crystal, theory, remark, thermochemical threshold Eth(0 K) [eV]
reaction Te(SiH3)2(g) + e⁻ → Te(SiH3)(g) + SiH3⁻(g), CCSD(T)//ωB97X-D3(BJ), not checked against measurements, 1.27
gas-phase dissociative electron attachment e⁻ + MoCl2(PMe3) → MoCl2⁻ + PMe3, ωB97M-V//ωB97X-D3(BJ), not checked against measurements, -0.57